{"formula": "orthorhombic AlNi8Si2", "sg": "Immm, #71", "xc": "DFT (r2SCAN)", "density ρ [g cm⁻³]": 7.58, "decomposition energy (negative if stable) [meV/atom]": 35, "E_coh per atom [eV atom⁻¹]": 4.98, "total density of states (TDOS) at EF [per eV per atom]": 0.46}